Calculated properties

Calculations on the gas-phase dissociative electron attachment e⁻ + SnCl3(OMe) → SnCl3⁻ + OCH3 with CCSD(T)//ωB97X-D3(BJ) (remark: not checked against measurements) yield a reaction threshold energy from thermochemistry at 0 K of -0.91 eV.

Calculations on a Zn atom (neighbours O at 2.01, 2.04 and 2.13 Å; H at 1.76 Å; nearest metal Ga at 2.69 Å; 1.72 Å from the defect) at an O vacancy holding one H (charge 0; as H on metal; the missing O was bonded to 2 Ga and 1 Zn; nearest metals Zn at 1.7 Å, Ga at 1.9 Å, Ga at 1.9 Å, Ga at 3.1 Å and Zn at 3.3 Å) in amorphous In-Ga-Zn-O (In:Ga:Zn = 1:2:1) with LAK on r²SCAN geometries (remark: a learned potential made the glass; it may ionize in a larger cell; this form is never the stable one in HSE06) yield a l = 0 component of the spin population in the atom's PAW augmentation sphere of 0.031 electrons, a np↑ − np↓ within the atomic PAW sphere of 0.030 electrons and a spin-up minus spin-down d occupation in the atom's PAW sphere of 0.015 electrons.

Calculations on dissociation of adsorbed SiH3N(CH3)2 into SiH2N(CH3)2* and H* on the Ru/Si-terminated (110) surface of CsCl-type RuSi at a F precoverage of 12.3 nm⁻² (slab area 0.97 × 10⁻¹⁴ cm² per cell) with optB88-vdW//rev-vdW-DF2 (remark: the same calculation in rev-vdW-DF2 missed its lab check on clean surfaces' barriers; the layer has a lower arrangement that the search missed; the surface itself rearranges; counts from the reactant's rearranged layer; may include a further rebuilding of the surface; any barrier to entering the layer is left out) yield an apparent activation energy relative to the gas-phase reactant of -0.91 eV.

Calculations on a Zn atom (neighbours O at 1.93, 1.94 and 1.95 Å; H at 1.68 Å; nearest metal Ga at 2.82 Å; 1.68 Å from the defect) at an O vacancy with one H 2.1 Å away (charge -1; as H on metal; the missing O was bonded to 1 Ga and 2 Zn; the metals nearest to the vacant site are Ga at 1.4 Å, Zn at 1.7 Å, Zn at 1.7 Å, Zn at 2.9 Å and Ga at 3.2 Å) in amorphous Ga-Zn-O with Ga:Zn = 1:5 with r²SCAN (remark: not checked against measurements; a learned potential made the glass; metals trap two of the electrons, and in HSE06 such forms are almost never as stable as charge +1; without the cell's charged background, about 0.2 eV higher per unit of positive charge; with the core hole its sign may differ) yield an initial-state zinc 1s core-electron binding energy minus its mean value in the film without defects of 0.06 eV and a defect-induced initial-state shift in the Zn 1s binding energy of the same atom of -0.23 eV.

Calculations on Si_i in rhombohedral dibismuth triselenide [R-3m, no. 166] with HSE06 (remark: a lower state may be missing; this method missed its lab check) yield an upper limit of the stable charge-state range of 4 e and a lowest stable net charge of 0.00 e.

With r²SCAN + one-dimensional multiphonon theory with HSE06 coupling, we obtain for the Si_C–F_i pair in 4H-carborundum (C k-site, spin moment 1 μB at q = +2, 0 μB at q = +1, not the ground-state structure at q = +1 but a metastable one) (remark: one charge is never the lowest (negative U); the carrier changes its orbital on the way; one charge would lose its carrier to a band; such values missed their lab check badly, and real capture can be far faster) a hole capture cross-section σp at 300 K via direct multiphonon emission, defect charge q = +1 before capture of 2.9e-20 cm².

Calculations on SiH2Cl2/Ge(111)-(2×2) adatom/rest-atom reconstruction (bare) (coverage 0.60 per nm², reacted: split into SiH2Cl (on Ge) and Cl (on Ge), 1 Si-Cl bond opened) with r²SCAN+rVV10 (remark: this method missed its lab check; other products may be lower) yield a ΔE_ads, reactive, from the gas phase (exothermic < 0) of -1.15 eV.

Calculations on gaseous ZrH(iPr)2 (name: hydridodiisopropylzirconium) with ωB97M-V//ωB97X-D3(BJ) (remark: not checked against measurements; a ground state's spin is unsure) yield an AEA with rearrangement upon electron attachment of 0.29 eV.

With DD-PBE0 on HSE06 geometries, we obtain for Li on Al's site next to Ti on Al's site in wurtzite AlN [P63mc] (charge 0, spin 1/2, about Cs symmetry, nucleus: Al with 4 N at 1.87 to 1.91 Å, 1.89 Å from the atom with the most spin, mean of 2 alike) (remark: the isotropic part lacks core polarization) a ²⁷Al isotropic hyperfine coupling constant of -26.8 MHz and an axial part b of the aluminum-27 hyperfine interaction (A∥ = A_iso + 2b) of 1.00 MHz.

With ωB97M-V/C-PCM//B3LYP-D4, we obtain for the reaction of Si(OH)3-OH with H3PO4 in water that breaks the Si-O bond (4 additional explicit water molecules, 1 M etchant, associative mechanism) (remark: this method missed its lab check) a largest free energy barrier at 25 °C measured from the reactants or any preceding minimum of 67.5 kJ mol⁻¹ and a base-10 logarithm of the per-bond Eyring rate in s⁻¹ at 25 °C and an etchant concentration of 1 mol L⁻¹ of 1.0.

With binary-encounter-Bethe (BEB) theory on G0W0 levels//ωB97X-D3(BJ), we obtain for gaseous SiH3(OEt) (name: ethoxysilane) (remark: this method missed its lab check) a maximum total EI cross section of 11.6 Å².

With r²SCAN, we obtain for interstitial H in amorphous Ga-Sn-Zn-O with an Ga:Sn:Zn atomic ratio of 1:2:4 (-1 charge state, H–Sn and H–Zn bond lengths 1.80 and 1.86 Å, shortest H···O distance 2.62 Å) (remark: a learned potential made the glass; this method's wavenumbers just missed their lab check) a highest hydrogen mode frequency, harmonic of 1606 cm^-1 and a QB(H) of -0.43 e.